Calculated properties

[r2SCAN+U fit to orders] NiFe3O5F (C2): spin-wave bandwidth from exchange constants fitted to magnetic orderings = 111 meV, Weiss constant from a fit to ordered spin states = -927 K, spin-wave velocity (total-energy mapping) = 30.7 km s⁻¹, MFA antiferromagnetic transition temperature T_N by energy-mapping analysis = 965 K